Computed values

HISS predicts that C on Si's site next to F on C's site in 4H-SiC in P63mc (on the hexagonal site of Si and the quasi-cubic site of C, net spin 0 μB at charge +1 and 1 μB at charge 0) (remark: may be a broken-symmetry spin state; the carrier changes its orbital on the way; one vibration describes it poorly; such barriers missed their lab check, and real ones can be far lower) has a Marcus barrier height for hole trapping at the defect with charge 0 of 0.65 eV.